Simulation summary

formula; space group; theory; remark; computed optical absorption onset relative to Eg [eV]; direct absorption edge (α = 10 μm⁻¹) [eV]; coefficient of direct absorption for 589 nm light [per μm]; limiting efficiency of a 0.5-micrometre-thick solar cell based on the direct absorption spectrum [%]
NaSe8V5; Cm, monoclinic; r²SCAN shifted to the HSE06 gap; -; 0.08; 1.21; 28; 27.3
B14CaCo; Imma, orthorhombic; r²SCAN shifted to the HSE06 gap; -; 0.17; 1.98; 35; 24.8
Ag2ClHS; P4mm, tetragonal; r²SCAN+rVV10 shifted to the HSE06 gap; -; 1.61; 4.21; 0.00; 0.0
MoNaO6Te; P-31c, trigonal; r²SCAN shifted to the HSE06 gap; -; 0.09; 1.87; 12; 23.7
AuAl5Te8; P-42m; r²SCAN+rVV10 shifted to the HSE06 gap; -; 0.29; 2.83; 3.3; 22.1
Cu2NiO4Sn; P2/m, monoclinic; r²SCAN+U shifted to the HSE06 gap; -; 1.17; 3.92; 0.00; 3.4
AgCu2F8; P21/c; r²SCAN shifted to the HSE06 gap; -; 0.03; 2.88; 0.00; 10.5
Li3Np3PaS8; R-3m, rhombohedral; r²SCAN shifted to the HSE06 gap; -; 0.17; 2.20; 6.3; 26.1
Ag2O4SiZn; I-4, tetragonal; r²SCAN shifted to the HSE06 gap; -; 0.50; 4.80; 0.00; 8.4
AgBi3Se5; C2/m; r²SCAN shifted to the HSE06 gap + spin-orbit coupling; -; 0.09; 1.20; 54; 8.6
Rb3PaU2As6; C2/m; r²SCAN+rVV10 shifted to the HSE06 gap; -; 0.35; 1.60; 36; 23.2
Ti2I2BrCl; Pmn21; r²SCAN+U+rVV10 shifted to the HSE06 gap; -; 0.07; 4.63; 0.00; 8.5
CeHS; P63/mmc, hexagonal; r²SCAN shifted to the HSE06 gap; -; 0.01; 2.48; 1.7; 19.9
HoAgS2; P41212; r²SCAN shifted to the HSE06 gap; 4f levels left out; 0.32; 3.49; 0.00; 5.4
NbS4V; Cmm2, orthorhombic; r²SCAN+rVV10 shifted to the HSE06 gap; -; 0.11; 1.15; 17; 28.8
Ca2H3Cl; P-3m1; r²SCAN shifted to the HSE06 gap; -; 0.33; 3.21; 0.00; 5.8
C16H14N4NiO6S4; P-1, triclinic; r²SCAN+rVV10 shifted to the HSE06 gap; -; 0.00; 2.66; 0.00; 13.7
MgHfN2; R-3m; r²SCAN shifted to the HSE06 gap; -; 1.28; 3.52; 0.00; 0.8
Rb5CoO2Se; P4/mmm; r²SCAN+rVV10 shifted to the HSE06 gap; -; 0.00; 2.44; 0.00; 15.2
C19H9F6O3P; R-3c, rhombohedral; r²SCAN+rVV10 shifted to the HSE06 gap; -; 0.00; 2.70; 0.00; 9.8
Ba2MgSe5Zr; Cmc21, orthorhombic; r²SCAN+rVV10 shifted to the HSE06 gap; -; 0.40; 2.80; 1.7; 19.3
BaP10Si7; P1, triclinic; r²SCAN shifted to the HSE06 gap; -; 0.31; 2.59; 4.1; 22.9
Na2Ag2ThS4; C2/m; r²SCAN shifted to the HSE06 gap; -; 0.29; 3.70; 0.00; 7.6
Na4P4Ra3; Immm, orthorhombic; r²SCAN+rVV10 shifted to the HSE06 gap; -; 0.62; 2.72; 3.5; 20.4